Computed values

Within r²SCAN+rVV10, orthorhombic Sc$_{2}$OsC$_{2}$ [Pnma, orthorhombic] is found to have a formation energy of -0.57 eV/atom.
Within phonons alone in r²SCAN, at 300 K, cubic YZrPd$_{6}$ [Fm$\bar{3}$m, cubic] (spin-orbit: if heavy) is found to have a phonon-limited resistivity at 300 K in r2SCAN, with any correction for spin-orbit coupling of 5.12 μΩ cm and a mean free path of electrons at 300 K in r2SCAN, with any correction for spin-orbit coupling of 51.2 nm.
Within r2SCAN, Li2Ni9Si3O16 [Cm] is found to have a shear modulus of 99 GPa and a Young's modulus of 254 GPa.
orthorhombic BaSrMgP$_{2}$ [Cmc2$_{1}$, orthorhombic] was studied in r²SCAN+rVV10, where its volume equals 28.2 Å³/atom.